DFT results

MACE-MPA-0 (machine-learned potential) predicts that beryllium [P63/mmc] (-2.4% [0001] uniaxial strain) has an E_strain of 4.684 meV atom⁻¹ and a uniaxial normal stress (compression negative) of -8.224 GPa.
GFN1-xTB (tight binding) gives anatase (titania) (+4.5% biaxial strain in (110), no Poisson relaxation) an E_strain of 34.02 meV atom⁻¹ and a mean in-plane normal stress in the tension-positive convention of 10.85 GPa.
PET-OMAD-S+D3(BJ) (machine-learned potential) predicts that BaMg2Sb2 [P-3m1] (+0.8% biaxial strain parallel to (0001)) has an E_strain of 0.968 meV atom⁻¹ and a mean in-plane normal stress in the tension-positive convention of 0.627 GPa.
PW91 gives ordered In0.5Ga0.5N [P-4m2] (+1.2% [001] uniaxial strain) an E_strain of 0.703 meV atom⁻¹ and a uniaxial normal stress (compression negative) of 1.485 GPa.
SevenNet-l3i5+D3(BJ) (machine-learned potential) gives 2H-SnS2 [P-3m1] (+1% biaxial strain in the (0001) plane) an E_strain of 1.972 meV atom⁻¹ and a mean in-plane normal stress in the tension-positive convention of 1.370 GPa.
DFT (PBEsol) predicts that α-quartz silicon dioxide [P3121] (+2% biaxial strain in (0001), no Poisson relaxation) has an E_strain of 1.615 meV atom⁻¹ and a mean in-plane normal stress in the tension-positive convention of 1.355 GPa.
DFT (PBEsol) predicts that wurtzite zinc(II) oxide [P63mc] (-2% [0001] uniaxial strain) has an E_strain of 2.157 meV atom⁻¹ and a uniaxial normal stress (compression negative) of -2.713 GPa.
DFT (PBEsol) predicts that hcp Cd [P63/mmc] (-0.8% uniaxial strain along [0001]) (remark: doubtful: the k-mesh, or the interpolation on it, may be too coarse) has an E_strain of 0.439 meV atom⁻¹ and a uniaxial normal stress (compression negative) of -0.495 GPa.
DFT (r2SCAN) gives zincblende gallium(III) arsenide [F-43m] (-1.2% [110] uniaxial strain) an E_strain of 1.237 meV atom⁻¹ and a uniaxial normal stress (compression negative) of -1.475 GPa.
DFT (PBEsol) predicts that hexagonal zinc sulphide (+1.5% biaxial strain parallel to (0001)) has an E_strain of 3.617 meV atom⁻¹ and a mean in-plane normal stress in the tension-positive convention of 2.270 GPa.
BLYP predicts that LiI [P63mc] (+1.5% shear strain between [11-20] and [0001]) has an E_strain of 0.127 meV atom⁻¹ and a shearing stress of 0.082 GPa.
PET-MAD-S 1.6 (machine-learned potential) gives fluorite-type CoSi2 [Fm-3m] (+2% uniaxial strain along [110], other dimensions held) an E_strain of 4.005 meV atom⁻¹ and a uniaxial normal stress (compression negative) of 5.147 GPa.
rev-vdW-DF2 predicts that carbon [R-3m] (+1.2% biaxial strain parallel to (0001)) has an E_strain of 8.711 meV atom⁻¹ and a mean in-plane normal stress in the tension-positive convention of 13.77 GPa.
PET-OMAD-S (machine-learned potential) gives Nowotny–Juza lithium zinc phosphide (-1.5% [111] uniaxial strain) an E_strain of 1.533 meV atom⁻¹ and a uniaxial normal stress (compression negative) of -2.176 GPa.
MACE-MPA-0 (machine-learned potential) predicts that zincblende cadmium selenide [F-43m] (+1.6% biaxial strain parallel to (001)) has an E_strain of 1.539 meV atom⁻¹ and a mean in-plane normal stress in the tension-positive convention of 0.508 GPa.
DFT-LDA gives orthorhombic iron diselenide (-1% [001] uniaxial strain) an E_strain of 1.225 meV atom⁻¹ and a uniaxial normal stress (compression negative) of -2.379 GPa.
Vashishta (force field) gives zincblende indium(III) phosphide [F-43m] (+2.4% [110] uniaxial strain) an E_strain of 3.632 meV atom⁻¹ and a uniaxial normal stress (compression negative) of 1.903 GPa.
SevenNet-l3i5 (machine-learned potential) gives ceria (CeO2) [Fm-3m] (+0.75% biaxial strain in the (001) plane) an E_strain of 1.677 meV atom⁻¹ and a mean in-plane normal stress in the tension-positive convention of 2.611 GPa.
DFT (PBE) predicts that rocksalt calcium selenide [Fm-3m] (-1% biaxial strain parallel to (001)) has an E_strain of 2.263 meV atom⁻¹ and a mean in-plane normal stress in the tension-positive convention of -1.244 GPa.
RPBE predicts that B2NP [P3m1] ([11-20], [1-100] shear strain component = +3.6%) has an E_strain of 5.982 meV atom⁻¹ and a shearing stress of 5.838 GPa.
DFT (r2SCAN) predicts that CaC2 [I4/mmm] (+0.8% biaxial strain in the (100) plane) has an E_strain of 1.011 meV atom⁻¹ and a mean in-plane normal stress in the tension-positive convention of 1.356 GPa.
vdW-DF2 predicts that titanium diantimonide [I4/mcm] (+0.5% biaxial strain parallel to (001)) has an E_strain of 0.649 meV atom⁻¹ and a mean in-plane normal stress in the tension-positive convention of 0.577 GPa.
DFT (PBEsol) predicts that SrMg2Sb2 [P-3m1] (+1% biaxial strain parallel to (0001)) has an E_strain of 1.612 meV atom⁻¹ and a mean in-plane normal stress in the tension-positive convention of 0.872 GPa.
DFT (r2SCAN) gives cubic rubidium selenide (+2.4% biaxial strain in (001), no Poisson relaxation) an E_strain of 5.192 meV atom⁻¹ and a mean in-plane normal stress in the tension-positive convention of 0.781 GPa.
PBEsol+D3(BJ) gives Al2PSb [P-4m2] (+2.4% uniaxial strain along [110], other dimensions held) an E_strain of 4.260 meV atom⁻¹ and a uniaxial normal stress (compression negative) of 2.481 GPa.
LAK gives galena (lead(II) sulfide) [Fm-3m] (+3% biaxial strain in (001), no Poisson relaxation) an E_strain of 19.34 meV atom⁻¹ and a mean in-plane normal stress in the tension-positive convention of 3.362 GPa.
r²SCAN+rVV10 gives GeSiC2 [P-6m2] (+2.25% shear strain between [11-20] and [0001]) an E_strain of 0.187 meV atom⁻¹ and a shearing stress of 0.171 GPa.
PET-OMat-S (machine-learned potential) gives sinoite (disilicon dinitride oxide) (+1% [010] uniaxial strain) an E_strain of 0.809 meV atom⁻¹ and a uniaxial normal stress (compression negative) of 2.145 GPa.
DFT (r2SCAN) predicts that α-alane (+2% biaxial strain parallel to (10-10)) has an E_strain of 2.376 meV atom⁻¹ and a mean in-plane normal stress in the tension-positive convention of 2.392 GPa.
EAM (force field) gives CaF2-type platinum dialuminide (+2.4% biaxial strain parallel to (110)) an E_strain of -6.305 meV atom⁻¹ and a mean in-plane normal stress in the tension-positive convention of -2.640 GPa.
DFT (PBE) gives ordered Si0.5Ge0.25Sn0.25 [Fmm2] (-1% [010] uniaxial strain) an E_strain of 0.577 meV atom⁻¹ and a uniaxial normal stress (compression negative) of -0.696 GPa.
PET-MAD-S 1.6 (machine-learned potential) predicts that CdI2-type palladium ditelluride (uniaxial strain ∥ [11-20]: -4.5%, transverse dimensions constant) has an E_strain of 17.21 meV atom⁻¹ and a uniaxial normal stress (compression negative) of -4.787 GPa.